Q: What does DFT-PBEsol give for Y6PdBi2 (P-62m)?
A: The elastic constant C33 is 92.71 GPa, the elastic constant C44 is 41.24 GPa, the Poisson's ratio (Hill average) is 0.278, the longitudinal speed of sound in a polycrystal is 3.845 km/s, the transverse speed of sound in a polycrystal is 2.132 km/s and the elastic Debye temperature is 234.6 K.

Q: What does DFT-PBEsol give for rhombohedral ScPO3 (R3m, #160)?
A: The elastic constant C33 is 79.29 GPa, the elastic constant C44 is 20.90 GPa, the Poisson's ratio (Hill average) is 0.374, the longitudinal speed of sound in a polycrystal is 6.564 km/s, the transverse speed of sound in a polycrystal is 2.947 km/s and the elastic Debye temperature is 409.9 K.

Q: What does DFT-PBEsol give for rhombohedral Co2IrSc4 (R-3m, #166)?
A: The elastic constant C33 is 146.4 GPa, the elastic constant C44 is 58.74 GPa, the Poisson's ratio (Hill average) is 0.324, the longitudinal speed of sound in a polycrystal is 4.963 km/s, the transverse speed of sound in a polycrystal is 2.532 km/s and the elastic Debye temperature is 329.0 K.

Q: What does DFT (LDA) give for Cd2BiSbO6 (R3)?
A: The elastic constant C33 is 131.2 GPa, the elastic constant C44 is 32.26 GPa, the highest zone-centre vibration of the computed cell is 631.8 cm⁻¹, the Poisson's ratio (Hill average) is 0.357, the longitudinal speed of sound in a polycrystal is 4.691 km/s and the transverse speed of sound in a polycrystal is 2.213 km/s.

Q: What does DFT-PBEsol give for TiTaSi (P4/nmm)?
A: The elastic constant C33 is 378.1 GPa, the elastic constant C44 is 100.7 GPa and the Poisson's ratio (Hill average) is 0.296.

Task: estimate the DFT-PBEsol result for hexagonal GaIr3Hf3Ge2 (P-62m, #189).
Answer: elastic constant C33 315.7 GPa, elastic constant C44 94.10 GPa, Poisson's ratio (Hill average) 0.298, longitudinal speed of sound in a polycrystal 4.792 km/s, transverse speed of sound in a polycrystal 2.570 km/s and elastic Debye temperature 338.2 K

Q: What does optPBE-vdW give for tetragonal AlIr4 (I4/m, #87)?
A: The elastic constant C33 is 386.9 GPa, the elastic constant C44 is 166.1 GPa, the Poisson's ratio (Hill average) is 0.300, the longitudinal speed of sound in a polycrystal is 4.978 km/s, the transverse speed of sound in a polycrystal is 2.660 km/s and the elastic Debye temperature is 362.0 K.

Q: What does DFT-PBEsol give for hexagonal AuMgBa (P-62m, #189)?
A: The elastic constant C33 is 64.09 GPa, the elastic constant C44 is 22.36 GPa, the Poisson's ratio (Hill average) is 0.355, the longitudinal speed of sound in a polycrystal is 2.760 km/s, the transverse speed of sound in a polycrystal is 1.308 km/s and the elastic Debye temperature is 144.2 K.

Task: estimate the DFT (r2SCAN) result for tetragonal Cu5Ni2Pt (I4/mmm, #139).
Answer: elastic constant C33 228.1 GPa, elastic constant C44 105.6 GPa, Poisson's ratio (Hill average) 0.350, longitudinal speed of sound in a polycrystal 4.979 km/s, transverse speed of sound in a polycrystal 2.392 km/s and elastic Debye temperature 352.6 K

Task: estimate the DFT-PBEsol result for tetragonal Pd5Hf3 (P4/mmm, #123).
Answer: elastic constant C33 290.1 GPa, elastic constant C44 58.84 GPa and Poisson's ratio (Hill average) 0.355

Task: estimate the DFT-PBEsol result for tetragonal AgY4 (I4/mmm, #139).
Answer: elastic constant C33 66.07 GPa, elastic constant C44 38.20 GPa, Poisson's ratio (Hill average) 0.264, longitudinal speed of sound in a polycrystal 3.902 km/s, transverse speed of sound in a polycrystal 2.211 km/s and elastic Debye temperature 241.5 K

Q: What does DFT-PBEsol give for trigonal MoCrCN (P-3m1, #164)?
A: The elastic constant C33 is 866.8 GPa, the elastic constant C44 is 285.6 GPa, the Poisson's ratio (Hill average) is 0.213, the longitudinal speed of sound in a polycrystal is 9.485 km/s, the transverse speed of sound in a polycrystal is 5.726 km/s and the elastic Debye temperature is 907.2 K.

Q: What does hybrid DFT (HSE06) give for Ru3CuAl4 (P4/mmm)?
A: The elastic constant C33 is 316.6 GPa, the elastic constant C44 is 116.0 GPa and the Poisson's ratio (Hill average) is 0.253.

Q: What does DFT (r2SCAN) give for tetragonal AlPd2Zr2Sb (I-42d, #122)?
A: The elastic constant C33 is 191.5 GPa, the elastic constant C44 is 67.97 GPa, the Poisson's ratio (Hill average) is 0.298, the longitudinal speed of sound in a polycrystal is 5.338 km/s, the transverse speed of sound in a polycrystal is 2.865 km/s and the elastic Debye temperature is 347.2 K.

Q: What does DFT-PBEsol give for tetragonal Ni4IrSc5 (P4/mmm, #123)?
A: The elastic constant C33 is 179.0 GPa, the elastic constant C44 is 58.43 GPa, the Poisson's ratio (Hill average) is 0.323, the longitudinal speed of sound in a polycrystal is 5.326 km/s, the transverse speed of sound in a polycrystal is 2.723 km/s and the elastic Debye temperature is 364.7 K.

Q: What does hybrid DFT (HSE06) give for tetragonal AlCu3Ca2Ge4 (P-4m2, #115)?
A: The elastic constant C33 is 167.9 GPa, the elastic constant C44 is 43.21 GPa and the Poisson's ratio (Hill average) is 0.257.

Q: What does DFT-PBEsol give for trigonal Al6CuNi3 (P3m1, #156)?
A: The elastic constant C33 is 289.2 GPa, the elastic constant C44 is 93.83 GPa and the Poisson's ratio (Hill average) is 0.225.

Q: What does DFT-PBEsol give for rhombohedral AuBa2P (R-3m, #166)?
A: The elastic constant C33 is 34.44 GPa, the elastic constant C44 is 22.16 GPa, the Poisson's ratio (Hill average) is 0.286, the longitudinal speed of sound in a polycrystal is 2.870 km/s, the transverse speed of sound in a polycrystal is 1.570 km/s and the elastic Debye temperature is 159.7 K.

Task: estimate the DFT-PBEsol result for YPd4Ga8 (I4/mmm).
Answer: elastic constant C33 201.3 GPa, elastic constant C44 43.14 GPa and Poisson's ratio (Hill average) 0.326

Task: estimate the DFT-PBEsol result for Hf5In3 (P4/mmm).
Answer: elastic constant C33 168.2 GPa, elastic constant C44 72.27 GPa, Poisson's ratio (Hill average) 0.314, longitudinal speed of sound in a polycrystal 3.632 km/s, transverse speed of sound in a polycrystal 1.890 km/s and elastic Debye temperature 227.5 K

Q: What does DFT (r2SCAN) give for Ti2Co2Cu (P4/mbm)?
A: The elastic constant C33 is 295.5 GPa, the elastic constant C44 is 68.61 GPa, the Poisson's ratio (Hill average) is 0.323, the longitudinal speed of sound in a polycrystal is 6.117 km/s, the transverse speed of sound in a polycrystal is 3.126 km/s and the elastic Debye temperature is 444.0 K.

Q: What does DFT (r2SCAN) give for tetragonal CdLiCsTe2 (I-4m2, #119)?
A: The elastic constant C33 is 29.27 GPa, the elastic constant C44 is 10.62 GPa, the Poisson's ratio (Hill average) is 0.247, the longitudinal speed of sound in a polycrystal is 2.696 km/s, the transverse speed of sound in a polycrystal is 1.563 km/s and the elastic Debye temperature is 158.7 K.

Q: What does hybrid DFT (HSE06) give for HfPtGa6 (R-3m)?
A: The elastic constant C33 is 107.7 GPa, the elastic constant C44 is 33.32 GPa and the Poisson's ratio (Hill average) is 0.283.

Task: estimate the DFT-PBEsol result for hexagonal Ti3Zr3SiAs2 (P-62m, #189).
Answer: elastic constant C33 240.8 GPa, elastic constant C44 105.1 GPa, Poisson's ratio (Hill average) 0.251, longitudinal speed of sound in a polycrystal 6.490 km/s, transverse speed of sound in a polycrystal 3.745 km/s and elastic Debye temperature 480.0 K

Q: What does DFT-PBEsol give for hexagonal Ga3Ba2Si (P-6m2, #187)?
A: The elastic constant C33 is 78.56 GPa, the elastic constant C44 is 33.62 GPa, the Poisson's ratio (Hill average) is 0.210, the longitudinal speed of sound in a polycrystal is 4.139 km/s, the transverse speed of sound in a polycrystal is 2.506 km/s and the elastic Debye temperature is 275.3 K.

Q: What does rVV10 give for trigonal TaHf2S4Se2 (P-3m1, #164)?
A: The elastic constant C33 is 46.87 GPa, the elastic constant C44 is 11.50 GPa and the Poisson's ratio (Hill average) is 0.236.

Q: What does DFT-PBEsol give for rhombohedral In4AuNi2 (R-3m, #166)?
A: The elastic constant C33 is 140.1 GPa, the elastic constant C44 is 46.25 GPa, the Poisson's ratio (Hill average) is 0.364, the longitudinal speed of sound in a polycrystal is 3.751 km/s, the transverse speed of sound in a polycrystal is 1.737 km/s and the elastic Debye temperature is 217.0 K.

Q: What does DFT-PBEsol give for rhombohedral InAu4Sc2Mg (R-3m, #166)?
A: The elastic constant C33 is 185.6 GPa, the elastic constant C44 is 30.37 GPa, the Poisson's ratio (Hill average) is 0.361, the longitudinal speed of sound in a polycrystal is 3.729 km/s, the transverse speed of sound in a polycrystal is 1.737 km/s and the elastic Debye temperature is 220.8 K.

Task: estimate the DFT-PBEsol result for tetragonal CoMo4Ta5 (P4/mmm, #123).
Answer: elastic constant C33 403.5 GPa, elastic constant C44 60.23 GPa, Poisson's ratio (Hill average) 0.348, longitudinal speed of sound in a polycrystal 5.012 km/s, transverse speed of sound in a polycrystal 2.420 km/s and elastic Debye temperature 322.4 K

Task: estimate the DFT-PBEsol result for tetragonal GaIn2Zr3 (P4/mmm, #123).
Answer: elastic constant C33 157.6 GPa, elastic constant C44 86.63 GPa, Poisson's ratio (Hill average) 0.294, longitudinal speed of sound in a polycrystal 4.738 km/s, transverse speed of sound in a polycrystal 2.559 km/s and elastic Debye temperature 312.1 K

Task: estimate the DFT (r2SCAN) result for rhombohedral Ir3Co3Ti2 (R-3m, #166).
Answer: elastic constant C33 533.7 GPa, elastic constant C44 127.8 GPa, Poisson's ratio (Hill average) 0.267, longitudinal speed of sound in a polycrystal 5.920 km/s, transverse speed of sound in a polycrystal 3.339 km/s and elastic Debye temperature 471.2 K

Task: estimate the DFT-PBEsol result for tetragonal Rh3Cr2 (I4/mmm, #139).
Answer: elastic constant C33 454.9 GPa, elastic constant C44 182.2 GPa, Poisson's ratio (Hill average) 0.270, longitudinal speed of sound in a polycrystal 6.742 km/s, transverse speed of sound in a polycrystal 3.784 km/s and elastic Debye temperature 538.1 K